Calculated properties

clean tungsten (110) surface, reaction Mo(cht)(CO)3 → C10H7MoO3* + H* (by C-H scission; Mo(cht)(CO)3 = tricarbonyl(cycloheptatriene)molybdenum) at a full inhibitor layer of butanal (bound by butanal → C4H7O* + ½ H2; 4.0 per nm²), less one molecule per cell,, 1.48 nm² periodic slab, gas held at 10 Pa by transition-state theory on r2SCAN+rVV10 (remark: not checked against measurements; the inhibitors move aside, over an unknown barrier; with estimated vibrations) => log10 of the prefactor of the reaction from the adsorbed state in s⁻¹ (250 °C) 13.1, log10 of the rate constant of the reaction from the adsorbed state in s⁻¹ (250 °C) -17.0
Si₀.₅Ge₀.₅(100) whose mixed Si-Ge dimers bear OH on Si and H on Ge, on alternating sides of the row, reaction Ge-H* + MoCl5 → Ge-MoCl4* + HCl at a full inhibitor layer of (dimethylamino)trimethylsilane (bound by SiMe3(NMe2) + H* → SiC3H9* + C2H7N; 3.3 per nm²), less one molecule per cell,, 1.22 nm² periodic slab, gas held at 10 Pa by transition-state theory on r2SCAN+rVV10 (remark: not checked against measurements; an electron may have moved between the precursor and the surface; from a constrained structure, not a true saddle; one random arrangement of the alloy; with estimated vibrations) => log10 of the prefactor of the reaction from the adsorbed state in s⁻¹ (400 °C) 12.6, log10 of the rate constant of the reaction from the adsorbed state in s⁻¹ (400 °C) -0.6
amorphous HfO₂ film surface with an areal OH density of 6.7/nm², reaction O-[C3H9Si]* + Hf(NO3)4 → O-Hf(NO3)3* + [C3H9Si]NO3 at a full inhibitor layer of (dimethylamino)trimethylsilane (bound by SiMe3(NMe2) + H* → SiC3H9* + C2H7N; 2.5 per nm²), less one molecule per cell,, 1.19 nm² periodic slab, gas held at 10 Pa by transition-state theory on r2SCAN+rVV10 (remark: not checked against measurements; one patch of a glass that a learned potential made; with estimated vibrations) => log10 of the prefactor of the reaction from the adsorbed state in s⁻¹ (250 °C) 13.1, log10 of the rate constant of the reaction from the adsorbed state in s⁻¹ (250 °C) -6.8
bare TiN(100), reaction Ru(cymene)(chd) → Ru(chd)* + cymene* (Ru(cymene)(chd) = (1,3-cyclohexadiene)(p-cymene)ruthenium) at a full inhibitor layer of butanethiol (bound by BuSH → C4H9S* + ½ H2; 5.6 per nm²), less one molecule per cell,, 1.78 nm² cell, gas at 10 Pa by transition-state theory on r2SCAN+rVV10 (remark: not checked against measurements; a surface atom is drawn up, over an unknown barrier; from a constrained structure, not a true saddle; its electronic state is in doubt; the reference layer relaxed to a lower form; with estimated vibrations) => log10 of the prefactor of the reaction from the adsorbed state in s⁻¹ (250 °C) 12.6, log10 of the rate constant of the reaction from the adsorbed state in s⁻¹ (250 °C) -50.8
amorphous Si₃N₄ bearing 4.3 fluorine atoms and 4.3 NH groups per square nanometer, reaction F* + Hf(MeCp)2Me(OMe) → OMe* + Hf(MeCp)2MeF (Hf(MeCp)2Me(OMe) = methoxo(methyl)bis(methylcyclopentadienyl)hafnium), 1.16 nm² periodic slab, gas held at 10 Pa by transition-state theory on r2SCAN+rVV10 (remark: this method missed its lab check on sticking probabilities; a higher saddle may lie on the way; its edge-sharing tetrahedra may be unusually reactive; one patch of a glass that a learned potential made; the slab has a lower form) => log10 of the prefactor of the reaction from the adsorbed state in s⁻¹ (250 °C) 10.3, log10 of the rate constant of the reaction from the adsorbed state in s⁻¹ (250 °C) -0.4
clean copper (100) surface, reaction [C4H9S]* + Ru(EtCp)2 → EtCp* + [C4H9S]Ru(EtCp) (Ru(EtCp)2 = bis(ethylcyclopentadienyl)ruthenium) at a full inhibitor layer of butanethiol (bound by BuSH → C4H9S* + ½ H2; 5.9 per nm²), less one molecule per cell,, 1.01 nm² periodic slab, gas held at 10 Pa by transition-state theory on r2SCAN+rVV10 (remark: not checked against measurements; a higher saddle may lie on the way; an inhibitor lifts off the surface, over an unknown barrier; crowded by its periodic images; from a constrained structure, not a true saddle; includes a rearrangement of the surface; the reference layer relaxed to a lower form; the top may be a constrained point on the way into the layer; with estimated vibrations) => log10 of the prefactor of the reaction from the adsorbed state in s⁻¹ (250 °C) 13.7, log10 of the rate constant of the reaction from the adsorbed state in s⁻¹ (250 °C) -18.5
amorphous InGaZnO₄ film surface with an areal OH density of 6.9/nm², reaction O-H* + Ru(dmbd)(CO)3 → O-Ru(CO)3(dmbd·H)* (Ru(dmbd)(CO)3 = tricarbonyl(2,3-dimethylbutadiene)ruthenium), 1.16 nm² periodic slab, gas held at 10 Pa by transition-state theory on r2SCAN+rVV10 (remark: this method missed its lab check on sticking probabilities; a lower path may exist; one patch of a glass that a learned potential made; the slab has a lower form; with estimated vibrations) => log10 of the prefactor of the reaction from the adsorbed state in s⁻¹ (250 °C) 11.7, log10 of the rate constant of the reaction from the adsorbed state in s⁻¹ (250 °C) -4.2
clean ruthenium (0001) surface, reaction Ru(tmm)(CO)3 → C7H5O3Ru* + H* (by C-H scission; Ru(tmm)(CO)3 = tricarbonyl(trimethylenemethane)ruthenium) at a full inhibitor layer of acetone (bound by acetone → C3H5O* + ½ H2; 4.4 per nm²), less one molecule per cell,, 1.57 nm² periodic slab, gas held at 10 Pa by transition-state theory on r2SCAN+rVV10 (remark: not checked against measurements; a lower path may exist; an unconfirmed saddle; the inhibitors move aside, over an unknown barrier; with estimated vibrations) => log10 of the prefactor of the reaction from the adsorbed state in s⁻¹ (250 °C) 12.5, log10 of the rate constant of the reaction from the adsorbed state in s⁻¹ (250 °C) 7.0
amorphous SiO₂ film surface with an areal OH density of 4.1/nm², reaction O-[C3H9Si]* + GaCl3 → O-GaCl2* + [C3H9Si]Cl at a full inhibitor layer of (dimethylamino)trimethylsilane (bound by SiMe3(NMe2) + H* → SiC3H9* + C2H7N; 2.8 per nm²), less one molecule per cell,, 1.45 nm² periodic slab, gas held at 10 Pa by transition-state theory on r2SCAN+rVV10 (remark: not checked against measurements; one patch of a glass that a learned potential made; the slab has a lower form; with estimated vibrations) => log10 of the prefactor of the reaction from the adsorbed state in s⁻¹ (250 °C) 13.1, log10 of the rate constant of the reaction from the adsorbed state in s⁻¹ (250 °C) -2.6
clean molybdenum (110) surface, reaction MoO2Cl2 → MoO2Cl2* (between the inhibitors) at a full inhibitor layer of butanethiol (bound by BuSH → C4H9S* + ½ H2; 5.9 per nm²), 1.54 nm² periodic slab, gas held at 10 Pa by transition-state theory on r2SCAN+rVV10 (remark: not checked against measurements; from a constrained structure, not a true saddle; the adsorbed precursor is ionized, so this holds only at about one per cell; the inhibitors move aside, over an unknown barrier; the top may be a constrained point on the way into the layer; with estimated vibrations) => log10 of the prefactor of the reaction from the adsorbed state in s⁻¹ (400 °C) 12.2
a-MoO₃ with 4.1 OH/nm² (Mo native oxide model), reaction Ru(tmm)(CO)3 → Ru(tmm)(CO)2* + CO (Ru(tmm)(CO)3 = tricarbonyl(trimethylenemethane)ruthenium) at a full inhibitor layer of 3-hexyne (bound by hexyne + H* → C6H11*; 2.7 per nm²), less one molecule per cell,, 1.46 nm² periodic slab, gas held at 10 Pa by transition-state theory on r2SCAN+rVV10 (remark: not checked against measurements; an unconfirmed saddle; one patch of a glass that a learned potential made; with estimated vibrations) => log10 of the prefactor of the reaction from the adsorbed state in s⁻¹ (250 °C) 14.0, log10 of the rate constant of the reaction from the adsorbed state in s⁻¹ (250 °C) -4.9, log10 of the reverse rate constant in s⁻¹ (250 °C) 10.2, log10 of the reaction probability per collision (250 °C) -15.9
disordered RuO2 layer on Ru(0001), with 3.8 OH per nm² (a model of ruthenium's native oxide), carrying the product of O-H* + MoO2Br2 → O-MoO2Br* + HBr, reaction MoO2Br* + H2 → MoHOBr(OH)*, 1.57 nm² cell, gas at 10 Pa by transition-state theory on r2SCAN+rVV10 (remark: not checked against measurements; one patch of a glass that a learned potential made; with estimated vibrations) => log10 of the prefactor of the reaction from the adsorbed state in s⁻¹ (250 °C) 10.2, log10 of the rate constant of the reaction from the adsorbed state in s⁻¹ (250 °C) -1.3
AlN(0001), with NH2 on three in four of the top Al atoms and NH3 on the rest, carrying the product of N-H* + MoO2(acac)2 → N-MoO(OH)(acac)2*, reaction MoO(OH)(acac)2* + H2 → (MoO(OH)(acac)2·H2)* (with its H-H bond parted), 1.00 nm² cell, gas at 10 Pa by transition-state theory on r2SCAN+rVV10 (remark: not checked against measurements; the path was followed in a higher electronic state; the polar slab has an unscreened field; the precursor's own reaction is doubtful; the reference surface relaxed to a lower form; with estimated vibrations) => log10 of the prefactor of the reaction from the adsorbed state in s⁻¹ (250 °C) 12.3, log10 of the rate constant of the reaction from the adsorbed state in s⁻¹ (250 °C) -3.4
amorphous WO₃, OH coverage 4.1 nm⁻² (native WOx model), reaction O-H* + HfCl4 → O-HfCl3* + HCl at a full inhibitor layer of butylphosphonic acid (bound by BuPO3H2 + OH* → PC4H10O3* + H2O; 1.4 per nm²), 1.46 nm² periodic slab, gas held at 10 Pa by transition-state theory on r2SCAN+rVV10 (remark: not checked against measurements; one patch of a glass that a learned potential made; with estimated vibrations) => log10 of the prefactor of the reaction from the adsorbed state in s⁻¹ (250 °C) 13.1, log10 of the rate constant of the reaction from the adsorbed state in s⁻¹ (250 °C) 5.9
pristine cubic TaN(100), distorted, reaction Ru(EtCp)(dmpd) → Ru(EtCp)* + dmpd* (Ru(EtCp)(dmpd) = (2,4-dimethylpentadienyl)(ethylcyclopentadienyl)ruthenium), 1.54 nm² periodic slab, gas held at 10 Pa by transition-state theory on r2SCAN+rVV10 (remark: this method missed its lab check on sticking probabilities; a higher saddle may lie on the way; a structure isn't fully relaxed; an unconfirmed saddle; crowded by its periodic images; its electronic state is in doubt; the adsorbed molecule has a nearly broken bond; the ideal slab's distortion is peculiar to this cell; with estimated vibrations) => log10 of the prefactor of the reaction from the adsorbed state in s⁻¹ (250 °C) 13.4, log10 of the rate constant of the reaction from the adsorbed state in s⁻¹ (250 °C) -4.4
wurtzite CoO(0001) with 5.7 bridging OH per nm² (a model of cobalt's native oxide), reaction [C4H9S]* + Ru(tmm)(CO)3 → [C4H9S]Ru(tmm)(CO)2* + CO (Ru(tmm)(CO)3 = tricarbonyl(trimethylenemethane)ruthenium) at a full inhibitor layer of butanethiol (bound by BuSH + OH* → C4H9S* + H2O; 5.7 per nm²), less one molecule per cell,, 1.40 nm² cell, gas at 10 Pa by transition-state theory on r2SCAN+rVV10 (remark: not checked against measurements; from a constrained structure, not a true saddle; with estimated vibrations) => log10 of the prefactor of the reaction from the adsorbed state in s⁻¹ (250 °C) 13.0, log10 of the rate constant of the reaction from the adsorbed state in s⁻¹ (250 °C) -27.3
hydroxylated wurtzite ZnO(0001), with 5.6 bridging OH per nm², reaction O-H* + HfCl4 → O-HfCl3* + HCl at a full inhibitor layer of (dimethylamino)trimethylsilane (bound by SiMe3(NMe2) + H* → SiC3H9* + C2H7N; 2.8 per nm²), 1.44 nm² cell, gas at 10 Pa by transition-state theory on r2SCAN+rVV10 (remark: not checked against measurements; a surface atom is drawn up, over an unknown barrier; from a constrained structure, not a true saddle; other bonds change too; the polar slab has an unscreened field; the top may be a constrained point on the way into the layer; with estimated vibrations) => log10 of the prefactor of the reaction from the adsorbed state in s⁻¹ (250 °C) 12.1, log10 of the rate constant of the reaction from the adsorbed state in s⁻¹ (250 °C) 6.8
clean cobalt (0001) surface, reaction [C6H5N]H* + CoCp(CO)2 → [C6H5N]Co(CO)2* + CpH (CoCp(CO)2 = dicarbonyl(cyclopentadienyl)cobalt) at a full inhibitor layer of aniline (bound by aniline → C6H6N* + ½ H2; 2.0 per nm²), less one molecule per cell,, 1.47 nm² periodic slab, gas held at 10 Pa by transition-state theory on r2SCAN+rVV10 (remark: not checked against measurements; other bonds change too; with estimated vibrations) => log10 of the prefactor of the reaction from the adsorbed state in s⁻¹ (250 °C) 13.1, log10 of the rate constant of the reaction from the adsorbed state in s⁻¹ (250 °C) -2.8